gaseous PdH(hfac)⁻, doublet, anion of: (hexafluoroacetylacetonato)hydridopalladium by ωB97X-D3(BJ) => centre-to-ligand Pd–H distance 1.594 angstrom, shortest distance from the central palladium atom to a ligand oxygen atom 2.216 angstrom, max. central atom-ligand distance d(Pd-O) 2.399 angstrom, smallest H–Pd–O bond angle 105 °, widest angle at palladium between Pd–H and Pd–O bonds 174 °, bond angle ∠(O–Pd–O) 82 °